Computed values

Formula; Case; Functional; Remark; Mean Born effective charge Z*aa of V [e]; bb component of the Born effective charge tensor averaged over V sites [e]; Born effective charge along c averaged over all V ions [e]; Mean Born effective charge Z*aa of O [e]; bb component of the Born effective charge tensor averaged over O sites [e]; Born effective charge along c averaged over all O ions [e]
rutile TiO2 with 1 Ti replaced by La and 1 by V in a supercell of 8 formula units; lowest arrangement found, stress-free, space group P1, the ideal rutile cell's axes a ≤ b; PBEsol on r2SCAN+rVV10 geometries; "not checked against measurements; the rutile cell is partly reconstructed"; 4.90; 4.65; 5.30; -2.53; -2.51; -2.98